First-principles data

At the r2SCAN+rVV10 level, a Fe(Te) center in paratellurite (TeO2) (1-in-16 replacement) shows a net magnetic moment of the simulation cell (spin only) of 4 μ_B and a maximum local spin moment of 3.048 μ_B.